compound, space group, functional, remark, highest-frequency Γ mode without LO–TO splitting [cm^-1]
CsCdAs3O6, R3, MACE-MPA-0+D3(BJ) (machine-learned potential), without LO-TO splitting, 784